Calculated properties

Within optB86b-vdW, ML WSe2 atop polar ML CuBiP2Se6 (2×2 on 1×1 cells, the polar layer strained to fit, the polar layer's dipole towards WSe2, which lies on its side with the Cu) (remark: not checked against measurements) is found to have a WSe2 VBM with respect to the vacuum level below the polar layer of -5.621 eV, a CB offset of WSe2 measured from the polar layer's CB edge of 0.576 eV and a WSe2 conduction band edge position versus the vacuum level outside the polar layer's bottom surface of -4.072 eV.